gas-phase reaction InH2(hmds) → InH + SiMe3(NHSiMe3), hmds: bis(trimethylsilyl)amido / ωB97M-V//PBE0-D3(BJ) (remark: not checked against measurements) / 298 K reaction enthalpy 35.1 kJ mol⁻¹ / reaction Gibbs energy, Δ_rG, at T = 298 K and p = 1 bar -9 kJ mol⁻¹ / reaction Gibbs energy, Δ_rG, at T = 500 K and p = 1 bar -40 kJ mol⁻¹ / reaction Gibbs energy, Δ_rG, at T = 700 K and p = 1 bar -70 kJ mol⁻¹
Co(acac) adsorbed on Al/Co-terminated CoAl(110), acac: acetylacetonate / optB88-vdW//rev-vdW-DF2 (remark: the same calculation in rev-vdW-DF2 missed its lab check; the program warned about an electronic state) / E_form using solid Co and CH₄, H₂O and H₂ gases as references 4.25 eV
amorphous SiOC (9 at.% C, no H, modeled as Si₄₂C₁₀O₆₄), one HF molecule / r²SCAN on r²SCAN+rVV10 geometries (remark: not checked against measurements; the glass is a bond-switching model; for the intact gas, which may also react with the glass) / solution energy E_sol at the lowest-energy site (gas-phase reference, negative = bound, median over 5 simulation cells) -0.41 eV
OH on Se's site in free-standing monolayer 1T-PtSe2 / dielectric-dependent range-separated hybrid r²SCAN (remark: such values missed their lab check) / (1+/0) level relative to the valence band maximum 1.22 eV / (1+/0) level's depth below the conduction band minimum 1.26 eV / ε(+1/0) vs. vacuum -5.22 eV / (0/1−) level relative to the valence band maximum 1.90 eV / (0/1−) level's depth below the conduction band minimum 0.57 eV / ε(0/-1) vs. vacuum -4.54 eV